First-principles data

1. ZrSn2S6 (space group C2/m), -1.5% biaxial strain in the (001) plane: GLLB-SC electron effective mass 0.77 electron masses
2. SiO2 (space group C2): DFT-PBE electron effective mass 0.58 electron masses; vs lab value: SiO2 (amorphous): electron mass = 0.5 m_e (film, tunnelling effective mass, thermally grown thin oxide, Fowler-Nordheim tunnelling)